DFT results

r2SCAN+rVV10 predicts that the reaction AsH3(g) + H* → AsH2* + H2(g) (exchange with a surface group; the two bonds swap partners) at a surface Ge atom next to Si on H-terminated Si(001)-(2×1) (A = 2.36 nm² per surface cell) has a d(As–Ge) at the TS (bond formed) of 3.05 Å, a transition-state interatomic distance of the H–H bond made in the reaction of 0.89 Å, a d(As–H) at the TS (bond cleaved) of 1.90 Å, a d(Ge–H) at the TS (bond cleaved) of 1.94 Å and a lower bound on the imaginary mode frequency at the first-order saddle point of 698 1/cm. r2SCAN gives an O atom (bonded to 2 Ga and 1 Zn; 2.99 Å from the defect) at an O vacancy (charge 0; the missing O was bonded to 1 Ga and 2 Zn; nearest metals Zn at 1.5 Å, Ga at 1.7 Å, Zn at 1.9 Å, Zn at 3.2 Å and Zn at 3.5 Å) in amorphous InGaZnO₄ cooled from the melt at 3 K/ps (remark: not checked against measurements; a learned potential made the glass; with the core hole its sign may differ) an O 1s binding energy shift in the initial-state approximation, relative to the O mean in the pristine film of -0.10 eV and a ΔE_B(O 1s, initial state) with respect to the same site in the defect-free cell of -0.19 eV. rev-vdW-DF2 gives the reaction RuCp(CO)* → Ru(CO)* + (Cp)* on Ru(10-15) (remark: this method puts whole depositions too far uphill) a reaction energy with each species adsorbed separately of 0.17 eV. r2SCAN-D4//ωB97X-D3(BJ) predicts that the gas-phase DEA reaction TaOI₂ + e⁻ → TaI₂⁻ + O (remark: not checked against measurements; a ground state's spin is unsure) has a thermochemical threshold at 0 K of 6.75 eV. transition-state theory on rev-vdW-DF2//r2SCAN+rVV10 predicts that the reaction MoO2Cl2 → MoO2Cl* + Cl* at a full inhibitor layer of pyridine (bound by pyridine → C5H4N* + ½ H2; 4.5 per nm²) on pristine TiN(100) (supercell area 1.78 nm², p_gas = 10 Pa) (remark: not checked against measurements; from a constrained structure, not a true saddle; the adsorbed precursor is ionized, so this holds only at about one per cell; the top may be a constrained point on the way into the layer; with estimated vibrations) has an Arrhenius activation energy of the reaction from the adsorbed state at 400 °C of 0.85 eV, a common logarithm of the forward reaction rate coefficient (per second, from the adsorbed state) at 400 °C of 5.6 and a log10 of the forward turnover frequency in s⁻¹ at 400 °C, neglecting the reverse reaction of -0.9. r2SCAN+rVV10//rev-vdW-DF2 predicts that c-[CH₂CH₂CH₂CH₂CH] adsorbed on Mo₃Si(110) with Si termination (remark: the same calculation in rev-vdW-DF2 missed its lab check) has a formation energy with CH₄(g) and H₂(g) as reference states of 3.66 eV. r2SCAN + Landauer transport predicts that interstitial C at the asymmetric 35.4° grain boundary (1 -4 1)/(-11 -4 5) (Σ27) in bcc Mo (site ranked 21 of 67 from the most stable by a learned potential, 0.79 solute atoms per nm²) (remark: this method missed its lab check on pure metals' clean boundaries) has a change in specific resistance relative to the clean grain boundary of 0.018 fΩ m², an area-specific resistance of 0.962 fΩ m², a 1 − T̄ for electrons incident from the (1 4̄ 1) grain (T̄ = mean transmission probability) of 54.3 %, a 1 − T̄ for electrons incident from the (1̄1 4̄ 5) grain (T̄ = mean transmission probability) of 53.6 % and an area-normalized Landauer conductance of 0.5611 ×10¹⁵ S/m². r2SCAN on r2SCAN+rVV10 geometries gives Fe in place of Ti at the 180° domain wall on (100) in tetragonal BaTiO3 (with a and b clamped to SrTiO3, charge -1, defect at (0.5, 0.5, 0.5) of the non-polar parent's cell, one defect per 65 Å² of wall, wall moving held flat) (remark: not checked against measurements) a ΔE‡ for motion of the undefected domain wall, same area of wall of 0.312 eV. r2SCAN on r2SCAN+rVV10 geometries predicts that a Cl atom (in Cl3Hf; bonded to Hf, and to Al of the surface; accepting an H bond from O; one of 2 alike) of the adsorbed product of the step O-H* + HfCl4 → O-HfCl3* + HCl on (11̄02) face of alpha-phase Al₂O₃, hydroxylated to 4.1 terminally bound and 4.1 bridge-bonded OH per nm² (0.82 nm⁻² coverage) (remark: the product may have lower forms) has an initial-state Bader charge of Cl (no core hole) of -0.71 e, a Bader charge on core-ionised Cl, counting the hole's positive charge of 0.01 e, a Bader electrons gained by the adsorbate upon core-hole creation (overestimates the charge transfer) of 0.19 and a range of initial-state Cl 2p3/2 core-level shifts among like atoms (max − min) of 0.10 eV. r2SCAN-D4//ωB97X-D3(BJ) gives the gas-phase dissociative electron attachment e⁻ + AlH(NHtBu) → AlH + NHtBu⁻ (remark: not checked against measurements) a thermochemical threshold at 0 K of 2.34 eV. optB88-vdW//rev-vdW-DF2 gives the elementary step *OH → *H + *O on Ir(211) (remark: the same calculation in rev-vdW-DF2 missed its lab check) a forward activation barrier from the adsorbed reactant of 1.01 eV. transition-state theory on RPBE//r2SCAN+rVV10 predicts that the reaction O-H* + SiCl4 → O-SiCl3* + HCl (first ligand exchange) on OH-terminated α-cristobalite SiO₂(101), 4.9 single SiOH/nm² (A = 1.63 nm² per surface cell) (remark: r2SCAN+rVV10 missed its lab check on barriers) has a base-10 logarithm of the per-site rate (s⁻¹, per free site) of barrier crossing from the gas at 1 Torr and 100 °C of -18.6, a base-10 logarithm of the per-site rate (s⁻¹, per free site) of barrier crossing from the gas at 1 Torr and 200 °C of -14.5, a base-10 logarithm of the per-site rate (s⁻¹, per free site) of barrier crossing from the gas at 1 Torr and 300 °C of -11.8 and a base-10 logarithm of the per-site rate (s⁻¹, per free site) of barrier crossing from the gas at 1 Torr and 400 °C of -9.9.